Calculated properties

## monoclinic tantalum vanadium molybdenum carbide Ta3VMoC5 (#8)
DFT (r2SCAN) results
electronic density of states near the Fermi level (within about 0.2 eV): 0.366 states/eV per atom

## cubic DyCuPb intermetallic (#216)
DFT-PBEsol results
electronic density of states near the Fermi level (within about 0.2 eV): 2.810 states/eV per atom
average electron speed at the Fermi level: 0.510 10⁵ m/s
spin polarization near EF: -93.05 %
isotropic shear modulus μ (Hill approximation): 31.83 GPa
polycrystalline Young's modulus (Hill): 82.31 GPa
elastic modulus C11: 123.4 GPa

## Ni6CuGe (P-6m2)
DFT (LDA) results
electronic density of states near the Fermi level (within about 0.2 eV): 1.401 states/eV per atom
spin polarization near EF: -27.09 %
maximum site-projected spin moment: 0.196 Bohr magnetons

## Ca2LaInSi (I4mm), -1% biaxial strain in the (001) plane
DFT-PBEsol results
electronic density of states near the Fermi level (within about 0.2 eV): 1.000 states/eV per atom
elastic strain energy: 1.452 meV/atom
avg. in-plane stress (+ = tension): -0.807 GPa

## orthorhombic MoPtGa intermetallic (#65), using the MoPtAl cell parameters
DFT-PBEsol results
electronic density of states near the Fermi level (within about 0.2 eV): 0.547 states/eV per atom

## tetragonal InAlAsSb (#123), using the InGaAsSb cell parameters
PBEsol+SOC results
electronic density of states near the Fermi level (within about 0.2 eV): 0.528 states/eV per atom
average electron speed at the Fermi level: 7.383 10⁵ m/s

## monoclinic hafnium zirconium tantalum sulfide HfZrTaS6 (#8)
HSE06+D3(BJ) results
electronic density of states near the Fermi level (within about 0.2 eV): 0.222 states/eV per atom

## orthorhombic Hf2NbIn intermetallic (#63)
r2SCAN+SOC results
electronic density of states near the Fermi level (within about 0.2 eV): 0.858 states/eV per atom

## cubic strontium manganese niobium oxide Sr2MnNbO6 (#225)
HLE17 results
electronic density of states near the Fermi level (within about 0.2 eV): 0.157 states/eV per atom
spin polarization near EF: 100 %
maximum site-projected spin moment: 3.893 Bohr magnetons

## tetragonal BaRhIrSn2 intermetallic (#119), under biaxial strain of +1.2% in the (100) plane
DFT (r2SCAN) results
electronic density of states near the Fermi level (within about 0.2 eV): 0.357 states/eV per atom
elastic strain energy: 2.469 meV/atom
avg. in-plane stress (+ = tension): 1.305 GPa

## Ag3Cu3Ga2 (Pmmm)
r2SCAN+SOC results
electronic density of states near the Fermi level (within about 0.2 eV): 0.289 states/eV per atom

## tetragonal Ta8Pt intermetallic (#139)
BLYP results
electronic density of states near the Fermi level (within about 0.2 eV): 0.773 states/eV per atom

## rhombohedral Sn2SiGe2 (#160), under biaxial strain of +2.4% in the (0001) plane
TM results
electronic density of states near the Fermi level (within about 0.2 eV): 0.078 states/eV per atom

## tetragonal Ag2Ir5 intermetallic (#139)
DFT (LDA) results
electronic density of states near the Fermi level (within about 0.2 eV): 0.819 states/eV per atom

## cubic zinc sulfide ZnS (#221)
DFT-PBEsol results
electronic density of states near the Fermi level (within about 0.2 eV): 0.599 states/eV per atom
average electron speed at the Fermi level: 6.223 10⁵ m/s

## MgLa2Cu3Al4 (P-4m2), -3.6% biaxial strain in the (100) plane
DFT-PBEsol results
electronic density of states near the Fermi level (within about 0.2 eV): 0.634 states/eV per atom
elastic strain energy: 21.05 meV/atom
avg. in-plane stress (+ = tension): -5.613 GPa

## cubic Laves phase ZrFe2
BLYP results
electronic density of states near the Fermi level (within about 0.2 eV): 0.734 states/eV per atom
spin polarization near EF: -10.96 %
maximum site-projected spin moment: 1.871 Bohr magnetons
experimental value: ordered moment = 1.56 μB (MgCu2 type, for Fe)

## tetragonal niobium ruthenium nitride NbRuN (#129)
r2SCAN+rVV10 results
electronic density of states near the Fermi level (within about 0.2 eV): 0.660 states/eV per atom

## trigonal V2TiSi2C5 (#156)
DFT (r2SCAN) results
electronic density of states near the Fermi level (within about 0.2 eV): 0.406 states/eV per atom

## tetragonal cobalt platinum palladium silicide Co2PtPdSi2 (#115)
DFT-PBEsol results
electronic density of states near the Fermi level (within about 0.2 eV): 0.572 states/eV per atom
isotropic shear modulus μ (Hill approximation): 73.35 GPa
polycrystalline Young's modulus (Hill): 196.8 GPa
elastic modulus C11: 299.1 GPa
elastic modulus C12: 186.8 GPa
elastic modulus C13: 135.5 GPa

## tetragonal Rh4NiAl5 intermetallic (#123)
hybrid DFT (HSE06) results
electronic density of states near the Fermi level (within about 0.2 eV): 0.222 states/eV per atom

## trigonal Ni2PtAl3 intermetallic (#156), under biaxial strain of +0.5% in the (10-10) plane
r2SCAN+SOC results
electronic density of states near the Fermi level (within about 0.2 eV): 0.464 states/eV per atom

## monoclinic SiMnSe4 (#12), using the TiMnSe4 cell parameters
hybrid DFT (HSE06) results
electronic density of states near the Fermi level (within about 0.2 eV): 0.066 states/eV per atom
spin polarization near EF: 94.06 %
maximum site-projected spin moment: 3.643 Bohr magnetons

## Ag2Cu4Pt (Imm2)
optPBE-vdW results
electronic density of states near the Fermi level (within about 0.2 eV): 0.327 states/eV per atom